{"formula": "surface reaction Al(CH3)3(ads) → Al(CH3)2(ads) + CH3(ads) on (CH3)3CN-covered Mo(321) (3.0 (CH3)3CN per nm²)", "case": "slab area 1.67 × 10⁻¹⁴ cm² per cell", "xc": "RPBE//rev-vdW-DF2", "remark": "the layer has a lower arrangement that the search missed; the layer rearranges into a higher form than its reference, and a lower one may exist; the search may have missed a lower arrangement of the layer", "apparent activation energy relative to the gas-phase reactant [eV]": 1.43}
{"formula": "reaction Ru(CH2CHCHCH2)(PhEt)* → Ru(CH2CHCHCH)(PhEt)* + H* on Ru(0001) precovered with 0.6 PhEt per nm²", "case": "1.59 nm² cell, PhEt: ethylbenzene", "xc": "optB88-vdW//rev-vdW-DF2", "remark": "the same calculation in rev-vdW-DF2 missed its lab check on clean surfaces' barriers", "apparent activation energy relative to the gas-phase reactant [eV]": -2.71, "transition-state energy relative to that on the clean surface, both referenced to the gas phase [eV]": 0.15}